Computed values

At the DFT-LDA level, AuPd (space group Pmmn, no. 59) (on the lattice of AuCu) shows a density of states within about 0.2 eV of the Fermi level of 0.795 states/eV per atom and a mean Fermi velocity of 3.976 10⁵ m/s.

At the HSE06 hybrid DFT level, Rh2NiGe (space group P4/mmm) shows a density of states within about 0.2 eV of the Fermi level of 0.689 states/eV per atom and a mean Fermi velocity of 3.810 10⁵ m/s.

At the r2SCAN meta-GGA level, Ni3Zn (space group P4/mmm, no. 123) shows a density of states within about 0.2 eV of the Fermi level of 0.896 states/eV per atom, a mean Fermi velocity of 3.056 10⁵ m/s, a spin polarisation near the Fermi level of -63.51 % and a largest spin moment on one atom of 0.848 μB.

At the DFT (PBEsol) level, PdAu7 (space group Fm-3m, no. 225) shows a density of states within about 0.2 eV of the Fermi level of 0.317 states/eV per atom.

According to r2SCAN meta-GGA, Ba2Ag2Al (space group Immm, no. 71) (on the lattice of Sr2Ag2Al) has a density of states within about 0.2 eV of the Fermi level of 0.614 states/eV per atom.

At the r2SCAN meta-GGA level, VPt2S6 (space group C2/m) (on the lattice of SnPt2S6) shows a density of states within about 0.2 eV of the Fermi level of 0.476 states/eV per atom, a spin polarisation near the Fermi level of 68.56 % and a largest spin moment on one atom of 1.333 μB.

According to AM05, AuCu I has a density of states within about 0.2 eV of the Fermi level of 0.273 states/eV per atom and a mean Fermi velocity of 9.703 10⁵ m/s.

According to DFT (PBEsol), Ge5C3 (space group Cm, no. 8) has a density of states within about 0.2 eV of the Fermi level of 0.124 states/eV per atom.

At the r2SCAN meta-GGA level, NaVNiAs2 (space group I-4m2, no. 119) shows a density of states within about 0.2 eV of the Fermi level of 0.509 states/eV per atom, a shear modulus (Hill average) of 13.91 GPa, a Young's modulus (Hill average) of 37.59 GPa, an elastic constant C11 of 77.53 GPa, an elastic constant C12 of 54.18 GPa and an elastic constant C13 of 28.43 GPa.

At the DFT-LDA level, TiSn2Te6 (space group P-31m, no. 162) (remark: doubtful) shows a density of states within about 0.2 eV of the Fermi level of 0.953 states/eV per atom.

At the DFT (PBEsol) level, Nb2Se3 (space group P21/m, no. 11) (on the lattice of Sb2Se3) shows a density of states within about 0.2 eV of the Fermi level of 0.723 states/eV per atom.

According to DFT (PBEsol), VCrIr3Mn3 (space group P-6m2) has a density of states within about 0.2 eV of the Fermi level of 1.295 states/eV per atom, a shear modulus (Hill average) of 167.6 GPa, a Young's modulus (Hill average) of 428.8 GPa, an elastic constant C11 of 549.3 GPa, an elastic constant C12 of 226.0 GPa and an elastic constant C13 of 193.8 GPa.

According to mBEEF, Sn5Ge3Si2 (space group R3m, no. 160) has a density of states within about 0.2 eV of the Fermi level of 0.097 states/eV per atom.

According to rMS-RPBEl, Ni5Al3 (space group Cmmm) has a density of states within about 0.2 eV of the Fermi level of 0.477 states/eV per atom.

At the HSE06+D3(BJ) level, 1T-NbSe2 (space group P-3m1) shows a density of states within about 0.2 eV of the Fermi level of 0.416 states/eV per atom and a mean Fermi velocity of 6.491 10⁵ m/s.

At the DFT (PBEsol) level, SrPbCu2Sb2 (space group P-3m1, no. 164) shows a density of states within about 0.2 eV of the Fermi level of 0.185 states/eV per atom, a shear modulus (Hill average) of 28.47 GPa, a Young's modulus (Hill average) of 73.32 GPa, an elastic constant C11 of 115.5 GPa, an elastic constant C12 of 54.01 GPa and an elastic constant C13 of 37.94 GPa.

At the r2SCAN meta-GGA level, MnAu5 (space group Cmmm, no. 65) (on the lattice of MnPd5) shows a density of states within about 0.2 eV of the Fermi level of 0.327 states/eV per atom, a spin polarisation near the Fermi level of -18.86 % and a largest spin moment on one atom of 4.216 μB.

According to SG4, WIr (space group P4/mmm) has a density of states within about 0.2 eV of the Fermi level of 0.437 states/eV per atom, a mean Fermi velocity of 7.867 10⁵ m/s, a Drude plasma energy (mean over directions) of 7.243 eV, a Drude plasma energy (in the basal plane) of 7.508 eV, a Drude plasma energy (along c) of 6.682 eV and a resistivity times mean free path, ρλ (mean over directions) of 8.182 10⁻¹⁶ Ω m².

According to DFT (PBEsol), AgZn2Ga (space group R3m) (+3.38% shear strain between [1-100] and [11-20]) has a density of states within about 0.2 eV of the Fermi level of 0.275 states/eV per atom, a mean Fermi velocity of 9.936 10⁵ m/s, an energy relative to the unstrained cell of 0.870 meV/atom and a shear stress of 0.603 GPa.

According to BEEF-vdW, LuIn2Te2S2 (space group Cm, no. 8) has a density of states within about 0.2 eV of the Fermi level of 0.321 states/eV per atom.

At the DFT (PBEsol) level, Ta3Mn (space group P4/mmm, no. 123) shows a density of states within about 0.2 eV of the Fermi level of 0.657 states/eV per atom and a mean Fermi velocity of 5.761 10⁵ m/s.

According to r2SCAN+SOC, CaAu2AgZn2 (space group P-3m1, no. 164) (-3% biaxial strain in the (0001) plane, other dimensions held) has a density of states within about 0.2 eV of the Fermi level of 0.329 states/eV per atom, an energy relative to the unstrained cell of 28.28 meV/atom and a mean in-plane stress, positive in tension of -8.597 GPa.

According to r2SCAN+rVV10, HfPdAgGa (space group F-43m) has a density of states within about 0.2 eV of the Fermi level of 0.334 states/eV per atom and a mean Fermi velocity of 5.789 10⁵ m/s.

According to DFT-LDA, SrAgNiZn (space group R3m, no. 160) has a density of states within about 0.2 eV of the Fermi level of 0.530 states/eV per atom and a mean Fermi velocity of 4.948 10⁵ m/s.

At the MS-PBEl level, TiCoPtCu (space group F-43m, no. 216) shows a density of states within about 0.2 eV of the Fermi level of 0.363 states/eV per atom and a mean Fermi velocity of 3.268 10⁵ m/s.

According to r2SCAN meta-GGA, ScLa2Ga3 (space group P4/mmm, no. 123) has a density of states within about 0.2 eV of the Fermi level of 0.543 states/eV per atom, a shear modulus (Hill average) of 32.79 GPa, a Young's modulus (Hill average) of 83.84 GPa, an elastic constant C11 of 83.29 GPa, an elastic constant C12 of 53.95 GPa and an elastic constant C13 of 47.71 GPa.

At the DFT-LDA level, BaBe2Sb2 (space group I4/mmm, no. 139) shows a density of states within about 0.2 eV of the Fermi level of 0.102 states/eV per atom.

At the DFT (PBEsol) level, Sr2GaSn (space group Amm2, no. 38) shows a density of states within about 0.2 eV of the Fermi level of 0.404 states/eV per atom, a mean Fermi velocity of 3.451 10⁵ m/s, a shear modulus (Hill average) of 24.42 GPa, a Young's modulus (Hill average) of 59.49 GPa, a Drude plasma energy (mean over directions) of 2.074 eV and a resistivity times mean free path, ρλ (mean over directions) of 45.12 10⁻¹⁶ Ω m².

At the optB88-vdW level, SnCdS2 (space group Pmmm) shows a density of states within about 0.2 eV of the Fermi level of 0.166 states/eV per atom and a mean Fermi velocity of 7.532 10⁵ m/s.

At the DFT-LDA level, ZrNbTi2N4 (space group Pmm2) (on the lattice of ZrNbW2N4) shows a density of states within about 0.2 eV of the Fermi level of 0.517 states/eV per atom.

At the HSE06 hybrid DFT level, Ti3Ru4Al (space group R-3m, no. 166) shows a density of states within about 0.2 eV of the Fermi level of 0.427 states/eV per atom.

At the TASK level, NaCl-type InP (+1% biaxial strain in the (110) plane) shows a density of states within about 0.2 eV of the Fermi level of 0.468 states/eV per atom and a mean Fermi velocity of 6.790 10⁵ m/s.